{"formula": "PON", "sg": "No. 33", "xc": "HSE06", "calculated least direct gap [eV]": 6.92, "density [g/cm³]": 2.33, "energy above competing phases [meV/atom]": 10}